Simulation summary

r²SCAN run on Li3Cu4CoO8 (space group C2/m) finished: density ρ = 5.38 g/cm³, energy above the lowest-energy combination of other phases = 42 meV/atom, cohesion energy = 4.21 eV per atom, DOS(EF) = 0.26 per eV per atom
r²SCAN run on Hf4N4Zr (space group C2/m, monoclinic) finished: density ρ = 12.26 g/cm³, energy above the lowest-energy combination of other phases = 66 meV/atom, cohesion energy = 7.29 eV per atom, DOS(EF) = 0.42 per eV per atom
r²SCAN run on Hf2In2Rh3 (space group R3m, rhombohedral) finished: density ρ = 11.54 g/cm³, energy above the lowest-energy combination of other phases = 20 meV/atom, cohesion energy = 5.62 eV per atom, DOS(EF) = 0.63 per eV per atom
r²SCAN run on Y3Ni (space group Pnma) finished: density ρ = 5.07 g/cm³, energy above the lowest-energy combination of other phases = -11 meV/atom, cohesion energy = 4.46 eV per atom, DOS(EF) = 0.94 per eV per atom
r²SCAN+rVV10 run on InSe3Si (space group P-31m, trigonal) finished: density ρ = 5.05 g/cm³, energy above the lowest-energy combination of other phases = -52 meV/atom, cohesion energy = 3.73 eV per atom
r²SCAN run on YNi2As2 (space group P4/nmm) finished: density ρ = 7.46 g/cm³, energy above the lowest-energy combination of other phases = 47 meV/atom, cohesion energy = 4.67 eV per atom, DOS(EF) = 0.34 per eV per atom
r²SCAN run on CaNi5 (space group P6/mmm, hexagonal) finished: density ρ = 6.92 g/cm³, energy above the lowest-energy combination of other phases = 1 meV/atom, cohesion energy = 4.29 eV per atom, DOS(EF) = 0.86 per eV per atom; vs measured: density = 6.5 g/cm³
r²SCAN run on Ir2La3Ni (space group Pnma, orthorhombic) finished: density ρ = 9.92 g/cm³, energy above the lowest-energy combination of other phases = 24 meV/atom, cohesion energy = 5.74 eV per atom, DOS(EF) = 0.59 per eV per atom
HSEsol run on Cd8Sb15SeSi8 (space group C2, monoclinic) finished: density ρ = 5.39 g/cm³, energy above the lowest-energy combination of other phases = 109 meV/atom
r²SCAN run on PdTi2V (space group P4/mmm, tetragonal) finished: density ρ = 6.84 g/cm³, energy above the lowest-energy combination of other phases = 0 meV/atom, cohesion energy = 4.88 eV per atom, DOS(EF) = 0.84 per eV per atom
r²SCAN run on alpha″-Fe8N finished: density ρ = 7.58 g/cm³, energy above the lowest-energy combination of other phases = -27 meV/atom, cohesion energy = 4.74 eV per atom, DOS(EF) = 0.36 per eV per atom; vs measured: density = 7.5 g/cm³ (x-ray density)
r²SCAN run on As3Cd3La (space group Ama2, orthorhombic) finished: density ρ = 6.29 g/cm³, energy above the lowest-energy combination of other phases = -15 meV/atom, cohesion energy = 2.94 eV per atom
r²SCAN+rVV10 run on monoclinic O3W (space group P21/c, monoclinic) finished: density ρ = 7.50 g/cm³, energy above the lowest-energy combination of other phases = -55 meV/atom, cohesion energy = 6.57 eV per atom; vs measured: density = 7.16 g/cm³ (crystalline, approximate), cohesive energy = 2439.8 kJ/mol, or 6.3217 eV per atom (enthalpy of atomisation at 298.15 K)
B3LYP run on CrO32V7Y8 (space group I-4, tetragonal) finished: density ρ = 4.68 g/cm³, energy above the lowest-energy combination of other phases = 55 meV/atom
r²SCAN run on Ba24Mo7O48V (space group P1, triclinic) finished: density ρ = 6.16 g/cm³, energy above the lowest-energy combination of other phases = 23 meV/atom, cohesion energy = 5.67 eV per atom
r²SCAN+rVV10 run on 1T-NiTe2 (space group P-3m1) finished: density ρ = 7.65 g/cm³, energy above the lowest-energy combination of other phases = -22 meV/atom, cohesion energy = 3.52 eV per atom, DOS(EF) = 0.52 per eV per atom; vs measured: density = 7.575 g/cm³ (hexagonal, 300 K)
r²SCAN+U run on CdCu2O4 (space group I41/a, tetragonal) finished: density ρ = 6.75 g/cm³, energy above the lowest-energy combination of other phases = -3 meV/atom
r²SCAN run on Ba5Nb2O10 (space group Cmc21, orthorhombic) finished: density ρ = 5.88 g/cm³, cohesion energy = 6.12 eV per atom
r²SCAN run on cubic double perovskite O6Pb2ScTa finished: density ρ = 9.09 g/cm³, energy above the lowest-energy combination of other phases = 37 meV/atom, cohesion energy = 6.04 eV per atom
r²SCAN run on chalcopyrite CdSnP2 (space group I-42d) finished: density ρ = 4.77 g/cm³, energy above the lowest-energy combination of other phases = -26 meV/atom, cohesion energy = 2.95 eV per atom; vs measured: density = 4.86 g/cm³ (chalcopyrite, from lattice constants)
r²SCAN run on InPt2Tb (space group P63/mmc, hexagonal) finished: density ρ = 13.63 g/cm³, energy above the lowest-energy combination of other phases = -27 meV/atom, DOS(EF) = 0.50 per eV per atom
r²SCAN run on LuNiIr (space group Imma) finished: density ρ = 14.93 g/cm³, energy above the lowest-energy combination of other phases = -13 meV/atom, cohesion energy = 6.10 eV per atom, DOS(EF) = 0.89 per eV per atom
r²SCAN run on B4HfTa (space group P6/mmm, hexagonal) finished: density ρ = 11.78 g/cm³, energy above the lowest-energy combination of other phases = 21 meV/atom, cohesion energy = 7.40 eV per atom, DOS(EF) = 0.20 per eV per atom
HSE run on AsCu4O32W8Y3 (space group C2, monoclinic), without spin polarization finished: density ρ = 7.23 g/cm³
r²SCAN run on ErPdSb (space group F-43m, cubic) finished: density ρ = 9.48 g/cm³, energy above the lowest-energy combination of other phases = -164 meV/atom
r²SCAN run on CsBaPS4 (space group Pnma) finished: density ρ = 3.47 g/cm³, energy above the lowest-energy combination of other phases = -43 meV/atom, cohesion energy = 3.99 eV per atom
GGA-PBEsol run on Ca2CuGa (space group P21/m, monoclinic) finished: density ρ = 3.63 g/cm³, energy above the lowest-energy combination of other phases = 37 meV/atom, DOS(EF) = 0.63 per eV per atom
r²SCAN run on HfN32Sr32V7 (space group P1, triclinic) finished: density ρ = 4.65 g/cm³, energy above the lowest-energy combination of other phases = 22 meV/atom, cohesion energy = 4.58 eV per atom
r²SCAN+rVV10 run on CoGa3Sm2 (space group Pmm2, orthorhombic) finished: density ρ = 7.73 g/cm³, energy above the lowest-energy combination of other phases = 81 meV/atom, DOS(EF) = 0.53 per eV per atom
r²SCAN+rVV10 run on ordered YMg0.75Zn0.25 (space group P4/mmm, tetragonal) finished: density ρ = 3.92 g/cm³, energy above the lowest-energy combination of other phases = 6 meV/atom, cohesion energy = 3.24 eV per atom, DOS(EF) = 0.84 per eV per atom
r²SCAN run on Ag7Cr8Hf8S32Sn (space group Fmm2, orthorhombic) finished: density ρ = 5.37 g/cm³, energy above the lowest-energy combination of other phases = 35 meV/atom, cohesion energy = 4.68 eV per atom, DOS(EF) = 0.22 per eV per atom
r²SCAN+D4 run on Sb2AsSe2 (space group C2/m) finished: density ρ = 5.90 g/cm³, energy above the lowest-energy combination of other phases = -3 meV/atom